Calculated properties

## La1 O6 Rb1 Sn2 (P4/mmm)
PBEsol+D3 results
average electron effective mass: 0.20 m₀

## Pd1 Sb1 Y1 (F-43m), at the lattice parameters of YNiSb
HSE06 hybrid DFT results
calculated energy gap: 0.5 eV

## Cl2 Cr1 Ga1 S2 (Pmm2)
DFT-LDA results
magnetic moment per atom: 0.5 μB per atom

## Cd1 Cu1 In1 O3 (P3m1)
r2SCAN meta-GGA results
enthalpy of formation: -1.1 eV atom⁻¹

## Al1 Ga2 In1 O6 (R3), (0001) in-plane biaxial strain of -2.4%
GGA-PBEsol results
a-axis length: 4.956 angstrom
lattice parameter c: 13.90 angstrom
density ρ: 6.355 g/cm³
mean nearest-neighbor separation: 1.912 angstrom
shortest O–neighbor distance in the first coordination shell: 1.888 angstrom
longest center-to-vertex distance in the O coordination polyhedron: 2.246 angstrom

## B4 Gd1 Ru4 (P42/n)
PBE+U results
a-axis length: 7.471 angstrom
lattice parameter c: 4.032 angstrom

## In8 S1 Se5 Te2, atomically thin sheet, -1.5% in-plane uniaxial strain perpendicular to the shortest lattice vector
GGA-PBEsol results
in-plane strain perpendicular to the loading direction: 0.441 %

## silica (P6222), +1% axial strain in the [0001] direction
non-SCC DFTB (tight binding) results
energy difference ΔE with respect to the unstrained lattice: 0.399 meV/atom
uniaxial stress (tension positive): 0.994 GPa